ordered NbWSe2.5Te1.5 in #156, neutral Nb-site vacancy (next to 6 Se), 36-atom host supercell by rev-vdW-DF2 → density of states within about 0.4 eV of the Fermi level 0.463 states/eV per atom